Computed values

Q: What does r2SCAN+rVV10 give for benzaldehyde adsorbed on β-Si3N4(0001) with 6.0 F and 6.0 NH per nm² (not dissociated, surface concentration 0.67E14 cm-2) (remark: not checked against measurements)?
A: The adsorption energy (negative if bound) is -0.62 eV.